GGA-PBEsol run on GeTe (space group Pnma), (001) surface, 4.3 Å film finished: EA = 4.0 eV [expt.: GeTe (R3m): electron affinity 4.2 eV (2e+20 carriers per cm³, from Al-Al2O3-GeTe junction, tunnelling)]